Compound; Symmetry; Theory; Remark; Formation energy referenced to the Pna21 phases of AgGaS2 and AgGaSe2 [meV/atom]
AgGaSeS; Pc; PBEsol+D3; doubtful: it includes the strain energy of another functional's geometry; 1.976